Simulation summary

vdW-DF gives Pb2SnMgSe4 in Pm an effective mass of electrons of 0.53 m_e.
r²SCAN gives Sc2Se2Te in Immm (+1% biaxial strain in the (100) plane) a cell volume per atom of 27.5 Å³ per atom.
PBEsol predicts that SnSi₆C₂Ge₅ in R3m, No. 160 has a lowest ω_opt(Γ) (< 0 if imaginary) of 44.52 1/cm.
r2SCAN+SOC predicts that ZrVB₄ in P6/mmm, No. 191 has a cell volume per atom of 9.0 Å³ per atom.